## Sb2Te3, nanosheet
PBE results
electron affinity: 4.4 eV

## SbAsP2 (space group P1), sheet, 2 layers
LDA results
remark: doubtful
electron affinity: 3.9 eV

## (1 1 0)-oriented zinc-blende CdO surface, 7.2 Å film
PBE results
electron affinity: 5.0 eV

## InGaAlN3 (space group P21), (100) surface, 14.7 Å film
PBEsol results
electron affinity: 4.1 eV

## Cd2SeTe (space group P3m1), (11-20) surface, 9.1 Å film
PBE+D3(BJ) results
electron affinity: 4.1 eV

## (1 1 0)-oriented cubic double perovskite Ba2CaMoO6 surface, 11.8 Å film
PW91 results
electron affinity: 2.7 eV

## BiSbSeTe2 (space group Cm), (010) surface, 8.5 Å film
TPSS results
electron affinity: 4.2 eV

## (0001)-oriented 4H-Ge surface (space group P6_3/mmc, #194), 6.7 Å film, hydrogen-capped
LDA results
electron affinity: 3.2 eV